CH3C(CH2)NCHCHNC(CH3)CH3* on Al-terminated NiAl(100) / rev-vdW-DF2 / shortest bond from adsorbate C to surface Al 2.02 Å / shortest bond from adsorbate N to surface Al 1.95 Å / longest C-C bond length within the adsorbate 1.53 Å / longest C-N bond length within the adsorbate 1.55 Å